| Compound | Space group | Case | Method | Substitution energy [eV] |
|---|---|---|---|---|
| MgAl₂Se₄ | P-42m, no. 111 | arsenic-for-selenium substitution (AsSe), 1 in 16 | DFT-r2SCAN | 2.03 |